Computed values

MS0 gives tetragonal CuSrSi (I4$_1$md, no. 109) an atomic volume of 22.3 Å³ per atom.

MS-PBEl predicts that rhombohedral AlCdPS (R3m, no. 160) has an atomic volume of 22.9 Å³ per atom.

MACE-MPA-0 (machine-learned potential) gives vacancy-ordered double perovskite HfCs$_2$Cl$_6$ an atomic volume of 34.9 Å³ per atom.

GAM gives SrNi2Ge (P63/mmc) a formation energy of -0.18 eV/atom.

DFT (LDA) gives hexagonal InKO$_2$ (P6$_3$/mmc, no. 194) ((11$\bar{2}$0) in-plane biaxial strain of +1%) (remark: without LO-TO splitting) a highest phonon wavenumber at q = 0 (without LO–TO splitting) of 513 cm⁻¹.

BEEF-vdW gives rhombohedral AlGa$_2$Sr$_4$ (R$\bar{3}$m, no. 166) a formation energy of -0.22 eV/atom.

DFT-PBEsol gives monoclinic InNaRb$_2$ICl$_3$ (Pm, no. 6) a formation energy of -1.53 eV/atom.

BLYP gives tetragonal ZnAgAu$_2$ (P4/mmm, no. 123) a formation energy of -0.16 eV/atom.

DFT-r2SCAN gives InAl3P2Sb2 (P-4m2) (on the lattice of InGa3P2Sb2) (remark: without LO-TO splitting) a highest phonon wavenumber at q = 0 (without LO–TO splitting) of 394 cm⁻¹.

MACE-MPA-0 (machine-learned potential) gives tetragonal TiLaBN (P4/nmm, no. 129) an elastic stiffness constant C$_{44}$ of 53.72 GPa, a ν$_H$ of 0.330, a speed of sound (longitudinal, polycrystalline) of 5.800 km/s, a polycrystalline transverse sound velocity of 2.925 km/s and a Debye characteristic temperature from elastic data of 399.5 K.

DFT-r2SCAN predicts that CaYCuGa (F-43m) (remark: doubtful) has a λ$_e$-ph of 0.830 and a mean free path l$_e$ of conduction electrons at room temperature of 3.087 nm.

r2SCAN+D3(BJ) gives orthorhombic VClBr$_3$ (Pmn2$_1$, no. 31) (pressurized to 4 GPa) a longest V–X distance (X = first-shell neighbor) of 2.263 Å and a change in cell volume of -20.55 %.

SCAN predicts that L21 AlCu$_2$Ti has a N(E) within ~0.2 eV of E$_F$ of 0.396 states/eV per atom and a mean magnitude of the group velocity on the Fermi surface of 5.388 10⁵ m/s.

r2SCAN+D3(BJ)-ATM gives Y2AlInO6 (Cm) a mean electronic dielectric constant ε$_∞$ of 3.791 and a long-wavelength refractive index n$_∞$ averaged over polarisation directions of 1.947.

B3LYP+SOC predicts that hexagonal AlRbPH (P6$_3$mc, no. 186) ((0001) in-plane biaxial strain of +1.5%) has a calculated minimum direct band gap of 3.677 eV, an energy relative to the unstrained structure of 3.314 meV/atom and an average in-plane stress (tensile positive) of 1.538 GPa.

DFT-r2SCAN predicts that hexagonal Ca$_3$BSbO$_3$ (P6$_3$/mmc, no. 194) has a directionally averaged hole effective mass (harmonic mean) of 0.669 mₑ.

AM05 gives cubic NbBaO$_3$ a N(E) within ~0.4 eV of E$_F$ of 0.252 states/eV per atom.

DFT (LDA) predicts that monoclinic AlNb (Cm, no. 8) has a N(E) within ~0.2 eV of E$_F$ of 0.613 states/eV per atom.

DFT-HSE06 predicts that tetragonal AlGe$_2$Sb (I$\bar{4}$2d, no. 122) ((001) in-plane biaxial strain of +0.8%) has an atomic volume of 26.7 Å³ per atom.

DFT-r2SCAN predicts that monoclinic Pt$_2$PbSrBa$_2$O$_6$ (Cm, no. 8) has a theoretical density of 8.781 g/cm^3, an average nearest-neighbour interatomic distance of 2.208 Å, a cell length a of 13.69 Å, a b of 4.009 Å, a cell parameter along the c axis of 7.570 Å and a conventional-cell β of 106.1 °.

rVV10 predicts that trigonal Mo$_2$HfO$_8$ (P$\bar{3}$m1, no. 164) ((0001) biaxial strain, ε$_∥$ = -3.6%, ε$_⊥$ = 0) (remark: doubtful: it relaxed to a cell whose proportions differ from the given one's by over 8%) has a lowest zone-center optical phonon frequency (negative if imaginary) of -74.54 cm⁻¹.

DFT-HSE06 gives tetragonal PbCdP$_2$ (I$\bar{4}$2d, no. 122) (in the CdGeP$_2$ lattice) a calculated minimum direct band gap of 0.744 eV.

DFT-PBEsol gives tetragonal Al$_2$Co$_3$Zn (P4/mmm, no. 123) a lowest zone-center optical phonon frequency (negative if imaginary) of 158.8 cm⁻¹, a ρ$_{ph}$(300 K) in the ab plane of 4.680 micro-ohm cm, a c-axis electron-phonon resistivity at room temperature of 6.664 micro-ohm cm, a λ$_e$-ph of 0.063 and a mean free path l$_e$ of conduction electrons at room temperature of 32.06 nm.

PET-OMat-S (machine-learned potential) predicts that monoclinic AgLi$_3$Br$_3$I (Cm, no. 8) has an atomic volume of 28.6 Å³ per atom.